Simulation summary

Crystal; Case; Theory; Remark; Harm. freq. [cm^-1]
α-cristobalite SiO2(101) surface with 4.9 single silanol groups per nm²; "band of the skeletal bend at W bonded to five F and O (mixed with the torsion of OH bonded to Si; one mode per cell) at the reacting site after the step O-SiMe3* + WF6 → O-WF5* + SiMe3F (earlier: SiMe3(NMe2) binds at O-H and loses NMe2 as HNMe2), simulation cell of 1.6 nm²"; GGA-PBEsol; "such values missed their lab check in r2SCAN+rVV10; the product may have lower forms; less sure, as it couples to atoms that were held"; 301